{"compound": "β-phase Ga2O3(-201) with an amorphous Al2O3 overlayer", "system": "Ga atom (bonded to 1 H at 1.74 Å and 3 O at 1.79 to 1.82 Å; bonded to the added H; 0.6 Å into the β-Ga2O3 from the interface) at an O vacancy with added H (charge +1; 1.0 Å into the β-Ga2O3 from the interface) in a stack", "method": "HSE06 ΔSCF", "remark": "atoms' shifts narrowly missed their lab check; one small model of the interface; the glass has partly ordered", "core-level Ga 2p binding-energy shift (relative to the mean line inside the β-Ga2O3 without the defect) [eV]": 0.63}
{"compound": "baddeleyite-type hafnium dioxide", "system": "substitutional fluorine on the oxygen site neighboring substitutional nitrogen on the oxygen site, charge +1, spin 1/2, on the O site with 3 Hf at a mean 2.08 Å and the O site with 3 Hf at a mean 2.08 Å, about C1 symmetry, nucleus: Hf with 6 O at 2.03 to 2.24 Å and 1 N at 2.18 Å, 2.18 Å from the atom with the most spin", "method": "PBEsol on HSE06 geometries", "remark": "this charge is never the stable one", "site spin magnetisation (Voronoi-cell integration) [electrons]": -0.006}
{"compound": "adsorbate-free (0001) surface of alpha-phase Al2O3", "system": "etch step *Al + *OH + HBr(g) → *Al-Br + H2O(g) (HBr turning OH into H2O; once the site has reacted with 1 HBr), 1.37 nm² slab model", "method": "transition-state theory on rev-vdW-DF2//r2SCAN+rVV10", "remark": "not checked against measurements; the barrier may be largely the molecule's release from another site; the products lie above the transition state", "log10 reaction rate (s⁻¹ per free site, from gas, 1 Torr, 600 °C)": 4.2, "log10 of the rate constant in s⁻¹ for reaction from the adsorbed state at 25 °C": 3.1, "log10 of the rate constant in s⁻¹ for reaction from the adsorbed state at 250 °C": 7.2, "log10 of the rate constant in s⁻¹ for reaction from the adsorbed state at 600 °C": 9.4}
{"compound": "ferroelectric orthorhombic zirconium oxide", "system": "substitutional molybdenum on the zirconium site", "method": "DD-RSH-CAM", "remark": "less sure for a partly filled d or f shell; a charge may not be stable", "transition level ε(2+/1+) measured from the VBM [eV]": 2.91, "transition level ε(2+/1+) measured down from the CBM [eV]": 3.56, "transition level ε(1+/0) measured from the VBM [eV]": 2.98, "transition level ε(1+/0) measured down from the CBM [eV]": 3.49}
{"compound": "In-Ga-Zn oxide (amorphous, 1:3:2 metal atomic ratio)", "system": "O atom (neighbours Ga at 1.86 Å (which has 4 O), Ga at 1.88 Å (3 O), Zn at 1.97 Å (4 O); 2.87 Å from the defect) at an O vacancy (charge +1; the missing O was bonded to 2 Ga and 1 Zn; nearest metals Ga at 1.7 Å, Zn at 2.9 Å, Ga at 3.0 Å, Ga at 3.1 Å and Ga at 3.3 Å)", "method": "HSE06 on r2SCAN geometries", "remark": "a learned potential made the glass; this form is never the stable one in HSE06", "site-projected s spin magnetisation (PAW sphere) [electrons]": 0.009, "p-orbital spin population in the atom's PAW sphere [electrons]": 0.050}
{"compound": "clean tungsten (110) surface", "system": "reaction Ru(EtCp)2 → C14H17Ru* + H* (by C-H scission; Ru(EtCp)2 = bis(ethylcyclopentadienyl)ruthenium) at a full inhibitor layer of butylphosphonic acid (bound by BuPO3H2 → PC4H10O3* + ½ H2; 5.4 per nm²), less one molecule per cell,, 1.48 nm² supercell, gas pressure 10 Pa", "method": "transition-state theory on rev-vdW-DF2//r2SCAN+rVV10", "remark": "not checked against measurements; an unconfirmed saddle; the reference layer relaxed to a lower form; with estimated vibrations", "Arrhenius E_a of the reaction from the adsorbed state at 250 °C [eV]": 1.88, "log10 of the first-order rate constant for reaction of the adsorbed species, in s⁻¹, at 250 °C": -5.5, "log10 of the reverse rate constant in s⁻¹ at 250 °C": 9.2, "log10 of the reactive sticking probability at 250 °C": -20.0}
{"compound": "an extra Zn atom in hydrogenated amorphous silicon nitride (SiN:H) with 20% H", "system": "charge 0, mean over cells' lowest sites", "method": "PBEsol on r2SCAN geometries", "remark": "not checked against measurements; the glass is a bond-switching model; the guest binds to a flaw of the glass in some cells", "solution energy referenced to bulk Zn [eV]": 0.95, "insertion energy relative to an isolated Zn atom [eV]": -0.64}
{"compound": "H2/Co(0001), clean surface", "system": "adsorbed without dissociation, 1.19/nm²", "method": "vdW-DF2", "remark": "partly dissociated, with a bond stretched by over 18%; at best metastable, as a reacted form is lower in r2SCAN+rVV10", "shortest H-Co bond length between adsorbate and surface [Å]": 1.79}